Calculated properties

Crystal & Space group & System & Theory & Remark & E_vac − E_CBM [eV] \\
\hline
monoclinic Ag2Al2Se3Te & C2 & (20-1) surface, Se termination above Al, from the bulk band edges & HSE06 hybrid DFT & - & 4.0 \\
cubic perovskite HfO3Sr & - & (210) surface, SrO termination above HfO2, from the bulk band edges & HSE06 hybrid DFT & - & -0.4 \\
monoclinic O5Sr2W & C2/c & (001) surface, half a plane of O termination above Sr, from the bulk band edges & HSE06 hybrid DFT & - & 1.6 \\
monoclinic Mn2Nb2O7 & C2/m & (010) surface, Mn termination above 2 O, from the bulk band edges & HSE06 hybrid DFT & - & 3.0 \\
rhombohedral BaH2Ni3O10V2 & R-3m & (01-12) surface, H termination above half a plane of Ni and O, from the bulk band edges & HSE06 hybrid DFT & - & 2.3 \\
orthorhombic B6CdH12N4O10 & Fdd2 & (010) surface, H termination above N, from the bulk band edges & r²SCAN+rVV10 & - & 1.5 \\
tetragonal Ni2O8SrV2 & I41cd & (100) surface, V termination above O, from the bulk band edges & r²SCAN+U & - & 3.9 \\
monoclinic Ba5CaTe6 & C2/m & (131) surface, Te termination above Ba5CaTe4, from the bulk band edges & r²SCAN+rVV10 & - & 2.7 \\
tetragonal CuFeSe2 & P-42m & (110) surface, half a plane of FeSe termination above CuSe, from the bulk band edges & r2SCAN meta-GGA & - & 5.0 \\
orthorhombic BNa2O5U & Cmcm & (100) surface, NaO termination above UO3B, from the bulk band edges & r²SCAN+U & - & 2.3 \\
GeNTe & C2/m & (023) surface, ending in N over half a plane of Te and N, from the bulk band edges & HSE06 hybrid DFT & - & 3.6 \\
orthorhombic Cd2SeTe2Zn & Cmc21 & (100) surface, CdTe termination above ZnSe, from the bulk band edges & HSE06 hybrid DFT & - & 4.0 \\
normal spinel Mg2O4Ti & - & (110) surface, half a plane of MgO2 termination above MgTiO2, from the bulk band edges & r2SCAN meta-GGA & - & 2.3 \\
orthorhombic CuDyEuS3 & Pnma & (001) surface, half a plane of Eu termination above S, from the bulk band edges & r2SCAN meta-GGA & 4f levels left out & 2.2 \\
TiWO4 & P2/m & (001) surface, ending in O over Ti, O, O, Ti, O, O and W, from the bulk band edges & HSE06 hybrid DFT & - & 5.1 \\
monoclinic Ba2GeS2Te2 & P21/m & (10-4) surface, Ba0.5Te0.5 (out of Ba2GeS2Te2) termination above half a plane of Ba2GeS2Te2, Ba1.5GeTe1.5S2 (out of Ba2GeS2Te2) and Ba2GeS2Te2, from the bulk band edges & r²SCAN+rVV10 & - & 2.4 \\